Calculated properties

HSE06 with spin–orbit coupling gives electrons in the conduction band of La2Mo2O9 in #1 (remark: The electrons are so heavy that they may hop rather than move in bands, which the calculation assumes) a Seebeck coefficient at 600 K and a carrier concentration of 1e+18 cm⁻³ of -748 uV/K, a Seebeck coefficient at 600 K and a carrier concentration of 1e+19 cm⁻³ of -550 uV/K, a Seebeck coefficient at 600 K and a carrier concentration of 1e+20 cm⁻³ of -351 uV/K and a Seebeck coefficient at 600 K and a carrier concentration of 1e+21 cm⁻³ of -150 uV/K.